Calculated properties

Within r²SCAN, the (303̄1) face of BaPd₂Au₃ [No. 191] is found to have a work function of 3.94 eV.